Simulation summary

barium magnesium vanadium fluoride BaMgVF₆ (No. 163) by r2SCAN+U → mean on site force constant (Ba) 101 N/m, mean on site force constant (Mg) 198 N/m, mean on site force constant (V) 263 N/m, mean on site force constant (F) 101 N/m
Ag₃(CO₃)₂ (No. 2) by r2SCAN+rVV10 → mean on site force constant (Ag) 124 N/m, mean on site force constant (C) 830 N/m, mean on site force constant (O) 374 N/m